DFT results

GeS2 (amorphous), reaction Ge-S + HCl → Ge-Cl + H-S of one molecule with one Ge-S bond, pre-reaction complex at one 2.35 Å bond chosen for a low-energy transition state, attacked Ge bonded to 2 S, leaving S bonded to 2 Ge, Ge–S–Ge angle 83° | r2SCAN+rVV10 (remark: a learned potential made the glass) | Ge–S distance (attacked atom to leaving atom): 2.35 angstrom | separation between the Ge under attack and the incoming molecule's Cl: 2.78 angstrom | r(Cl_mol···H_transferred): 1.31 angstrom | S···H distance (leaving atom to transferred atom): 3.00 angstrom